First-principles data

At the SOGGA level, AgCo4Ni3 (space group C2/m) shows an electronic density of states near the Fermi level (within about 0.2 eV) of 1.214 states/eV per atom, a spin polarization P close to the Fermi level of -74.39 % and a maximum atom-resolved spin moment of 1.720 Bohr magnetons.

At the DFT-LDA level, W (space group Im-3m) (-2.25% uniaxial strain along [111], other dimensions held) shows an avg. Fermi velocity vF of 8.217 10⁵ m/s.

At the r2SCAN meta-GGA level, Cr3Mn4 (space group I4/mmm) shows an electronic density of states near the Fermi level (within about 0.2 eV) of 1.095 states/eV per atom.

At the HSEsol level, CuAlS2 (space group Pmn21) shows a median energy of optical excitations of 6.983 eV.

According to GGA-PBEsol, La4ScSbSe2 (space group P2/m) has a mean distance d_avg of the 6 nearest atoms from the Sc site of 3.310 angstrom.

According to r2SCAN meta-GGA, SnSi5C6 (space group P-4m2) has a computed direct band gap of 1.496 eV.

According to DFT-LDA, WCo7 (space group Fm-3m) has a longitudinal acoustic velocity (polycrystalline average) of 6.166 km/s, a speed of sound (shear waves, polycrystal) of 3.330 km/s and an elastic Debye temperature θD of 505.2 K.

According to GGA-PBEsol, Co4PtAl5 (space group P4/mmm) has an E_form of -0.69 eV atom⁻¹.